{"compound": "Si(100)-(2×1), with one H on each dimer atom", "system": "etch step (*Si)2(*SiH)CF + HF(g) → (*Si)2CHF + *SiHF (HF breaking the C-Si dimer bond; C in place of the reacting Si atom), 1.18 nm² cell", "method": "r2SCAN+rVV10", "zero-point energy correction to the barrier relative to the adsorbed reactant [eV]": -0.07, "ZPE correction to the transition-state energy relative to the separated reactants [eV]": 0.00, "ZPE correction to the reactant adsorption energy [eV]": 0.07, "zero-point energy correction to the reaction energy relative to the separated reactants [eV]": 0.13}
{"compound": "F-covered amorphous SiO2 (4.1 F atoms/nm²)", "system": "ligand transfer F* + Hhfac → hfac* + HF, which hands hfac to a top Si atom (originally bonded to 3 O and 1 F), periodic surface cell, 1.45 nm² in area", "method": "r2SCAN+rVV10", "remark": "one patch of a glass that a learned potential made", "ZPE correction to the activation energy from the adsorbed state [eV]": -0.06, "zero-point energy correction to the transition-state energy, relative to the separated reactants [eV]": -0.05, "zero-point correction to the adsorption energy before reaction [eV]": 0.02, "ZPVE correction to ΔE_rxn (separated products relative to separated reactants) [eV]": -0.10}
{"compound": "H-covered Si(001)-2×1", "system": "reaction SnCl4(g) + H* → SnCl3* + HCl(g) (exchange with a surface group; the two bonds swap partners) at a surface Ge atom next to Si, 2.36 nm² cell", "method": "r2SCAN+rVV10", "ZPE correction to the activation barrier, relative to the adsorbed state [eV]": -0.11, "zero-point energy correction to the transition-state energy relative to the separated reactants [eV]": -0.09, "zero-point energy correction to the adsorption energy before reaction [eV]": 0.01, "ZPE(separated products) − ZPE(separated reactants) [eV]": -0.04}